r²SCAN with HSE06's shift run on 25Ta₂O₅-50ZrO₂-25TiO₂ glass (mol%) (remark: a learned potential made the glass) finished: calculated band gap energy by the Tauc method = 4.54 eV, index of refraction (n) for 633 nm light = 2.212
r²SCAN with HSE06's shift run on 66.7ZrO₂-26.7Bi₂O₃-6.7Nb₂O₅ glass (mol%) (remark: a learned potential made the glass) finished: calculated band gap energy by the Tauc method = 3.76 eV, index of refraction (n) for 633 nm light = 2.319
r²SCAN with HSE06's shift run on La₀.₅Zr₀.₅O₁.₁₆₇N₀.₃₈₉ glass (remark: a learned potential made the glass) finished: calculated band gap energy by the Tauc method = 3.44 eV, index of refraction (n) for 633 nm light = 2.292
r²SCAN with HSE06's shift run on 40.7Nb₂O₅-37.4HfO₂-15.4La₂O₃-6.5Al₂O₃ glass (mol%) (remark: a learned potential made the glass) finished: calculated band gap energy by the Tauc method = 4.47 eV, index of refraction (n) for 633 nm light = 2.087